First-principles data

Calculations on trigonal Tm2O2S [#164] with DFT-r2SCAN yield an average Tm Bader charge of 2.12 e, an average O Bader charge of -1.42 e and an average S Bader charge of -1.40 e. With DFT-r2SCAN, we obtain for tetragonal InZr2ScC [#123] an average Sc Bader charge of 1.50 e, an average Zr Bader charge of 1.36 e, an average In Bader charge of -1.82 e and an average C Bader charge of -2.39 e. Calculations on orthorhombic ZrCa7N6 [#72] with DFT-r2SCAN yield an average Ca Bader charge of 1.41 e, an average Zr Bader charge of 2.08 e and an average N Bader charge of -1.99 e. Calculations on orthorhombic Sn2Cu4La3Ge2 [#71] with DFT-r2SCAN yield an average La Bader charge of 1.46 e, an average Cu Bader charge of -0.31 e, an average Sn Bader charge of -0.58 e and an average Ge Bader charge of -0.99 e. With r2SCAN+rVV10, we obtain for triclinic GaInCdTeSe3 [#1] an average Cd Bader charge of 0.74 e, an average In Bader charge of 1.05 e, an average Ga Bader charge of 0.98 e, an average Te Bader charge of -0.49 e and an average Se Bader charge of -0.76 e. With DFT-r2SCAN, we obtain for LaYCu [I4mm] an average La Bader charge of 0.67 e, an average Y Bader charge of 1.01 e and an average Cu Bader charge of -1.68 e. With r2SCAN+rVV10, we obtain for Cs3Ac2PaTe6 [C2/m] an average Cs Bader charge of 0.75 e, an average Ac Bader charge of 1.89 e, an average Pa Bader charge of 1.85 e and an average Te Bader charge of -1.32 e. With DFT-r2SCAN, we obtain for tetragonal RuNi2V [#123] an average V Bader charge of 1.16 e, an average Ni Bader charge of -0.29 e and an average Ru Bader charge of -0.59 e. Calculations on monoclinic Pt4PdB [#15] with DFT-r2SCAN yield an average Pd Bader charge of 0.13 e, an average Pt Bader charge of -0.18 e and an average B Bader charge of 0.58 e. Calculations on cubic GaTaMn2 [#225] with DFT-r2SCAN yield an average Mn Bader charge of 0.02 e, an average Ta Bader charge of 0.38 e and an average Ga Bader charge of -0.43 e. With r2SCAN+rVV10, we obtain for monoclinic Ca4GeBr5 [#12] an average Ca Bader charge of 1.49 e, an average Ge Bader charge of -1.88 e and an average Br Bader charge of -0.81 e. Calculations on tetragonal Ga10IrLa2 [#139] with DFT-r2SCAN yield an average La Bader charge of 1.46 e, an average Ir Bader charge of -1.44 e and an average Ga Bader charge of -0.15 e. Calculations on tetragonal AgPd2Y [#123] with DFT-r2SCAN yield an average Y Bader charge of 1.74 e, an average Pd Bader charge of -0.71 e and an average Ag Bader charge of -0.32 e. Calculations on orthorhombic Ti2CoBa4O10 [#64] with r2SCAN+U yield an average Ba Bader charge of 1.60 e, an average Co Bader charge of 1.60 e, an average Ti Bader charge of 2.32 e and an average O Bader charge of -1.26 e. With r2SCAN+rVV10, we obtain for monoclinic C8H7ClO2S [#14] an average C Bader charge of 0.18 e, an average H Bader charge of 0.17 e, an average O Bader charge of -1.24 e, an average S Bader charge of 0.13 e and an average Cl Bader charge of -0.25 e. With r2SCAN+rVV10, we obtain for orthorhombic ScLiCs2Sb2 [#72] an average Cs Bader charge of 0.69 e, an average Li Bader charge of 0.87 e, an average Sc Bader charge of 1.55 e and an average Sb Bader charge of -1.90 e. Calculations on CdPtPuO6 [P-31c] with DFT-r2SCAN yield an average Cd Bader charge of 1.44 e, an average Pt Bader charge of 1.64 e, an average Pu Bader charge of 2.62 e and an average O Bader charge of -0.95 e. With DFT-r2SCAN, we obtain for Mg5VRh6 [Cmmm] an average Mg Bader charge of 1.59 e, an average V Bader charge of 1.23 e and an average Rh Bader charge of -1.53 e. With DFT-r2SCAN, we obtain for WCr7 [R-3m] an average W Bader charge of -0.71 e and an average Cr Bader charge of 0.10 e. Calculations on cubic Cu3Ho3Sb4 [#220] with DFT-r2SCAN yield an average Ho Bader charge of 1.63 e, an average Cu Bader charge of -0.49 e and an average Sb Bader charge of -0.86 e. With r2SCAN+U, we obtain for Ag2CuBrCl3 [R-3m] an average Ag Bader charge of 0.67 e, an average Cu Bader charge of 0.75 e, an average Br Bader charge of -0.40 e and an average Cl Bader charge of -0.57 e. With DFT-r2SCAN, we obtain for rhombohedral Ni3Sc2Si [#166] an average Sc Bader charge of 1.51 e, an average Ni Bader charge of -0.85 e and an average Si Bader charge of -0.47 e. Calculations on rhombohedral Sn2HfMg [#166] with DFT-r2SCAN yield an average Mg Bader charge of 1.48 e, an average Hf Bader charge of 0.85 e and an average Sn Bader charge of -1.17 e. With r2SCAN+U, we obtain for Na4FeAl3O8 [P1] an average Na Bader charge of 0.87 e, an average Fe Bader charge of 1.81 e, an average Al Bader charge of 2.56 e and an average O Bader charge of -1.62 e. With DFT-r2SCAN, we obtain for tetragonal AuCu3Sr2Ge4 [#115] an average Sr Bader charge of 1.39 e, an average Cu Bader charge of -0.22 e, an average Au Bader charge of -0.83 e and an average Ge Bader charge of -0.32 e. Calculations on monoclinic C6H14N2 [#14] with r2SCAN+rVV10 yield an average C Bader charge of 0.34 e, an average H Bader charge of 0.01 e and an average N Bader charge of -1.09 e. With DFT-r2SCAN, we obtain for Ti5Ru4In [P4/mmm] an average Ti Bader charge of 1.35 e, an average Ru Bader charge of -1.49 e and an average In Bader charge of -0.78 e. With DFT-r2SCAN, we obtain for cubic CuNiHfMg [#216] an average Mg Bader charge of 1.57 e, an average Hf Bader charge of 1.38 e, an average Ni Bader charge of -1.60 e and an average Cu Bader charge of -1.35 e. Calculations on monoclinic TcNiO2 [#12] with r2SCAN+U yield an average Ni Bader charge of 0.91 e, an average Tc Bader charge of 1.33 e and an average O Bader charge of -1.12 e. With DFT-r2SCAN, we obtain for Mn3Pt12Au [P4/mmm] an average Mn Bader charge of 1.13 e, an average Pt Bader charge of -0.29 e and an average Au Bader charge of 0.05 e. Calculations on trigonal Sn23Co6Y7 [#164] with DFT-r2SCAN yield an average Y Bader charge of 1.57 e, an average Co Bader charge of -0.62 e and an average Sn Bader charge of -0.31 e. Calculations on hexagonal SnRh [#191] with DFT-r2SCAN yield an average Rh Bader charge of -0.63 e and an average Sn Bader charge of 0.63 e.